Cs$_{2}$Na$_{2}$Tc$_{2}$O$_{11}$P$_{2}$ [No. 155] | HSE06 hybrid DFT | volume 16 Å³/atom